Calculated properties

Compound & Symmetry & Method & Mass density [g/cc] & Energy above the lowest-energy combination of other phases [meV/atom] & E$_{coh}$ [eV/atom] & DOS at E$_{F}$ [per eV per atom] \\
\hline
iron aluminum silicide (Fe$_{4}$Al$_{3}$Si) & I4/mmm, #139 & DFT (r2SCAN) & 5.88 & 73 & 4.45 & 0.67 \\